formula & symmetry & system & method & atomic volume [Å^3/atom] \\
\hline
As$_{2}$K$_{3}$Na$_{6}$P & Immm & under biaxial strain of +1.5% in the (010) plane & HSE06 & 24.9 \\
CuNbRu & P6$_{3}$/mmc & - & vdW-DF-cx & 14.2 \\
CCuS$_{2}$Ta$_{2}$ & P3m1 & - & PET-OMAD-S (machine-learned potential) & 14.3 \\
TaRu3 & P63/mmc & - & PBEsol & 14.3 \\
F$_{6}$LiRu & P312 & - & HSE06 & 12.4 \\
Ba$_{2}$O$_{6}$Sb & Fm$\bar{3}$m & - & MACE-MPA-0 (machine-learned potential) & 17.2 \\
AuI$_{2}$In & C2/m & uniaxially strained by +1% along [100] & PBEsol & 37.7 \\
SrTe & P6$_{3}$/mmc & pressurized to 6 GPa & PET-MAD-S 1.6 (machine-learned potential) & 33.2 \\